Calculated properties

Formula; Space group; System; Method; Ionisation energy [eV]
KHO (010); P2₁/c, No. 14; slab thickness = 9.8 Å; GGA-PBEsol; 3.97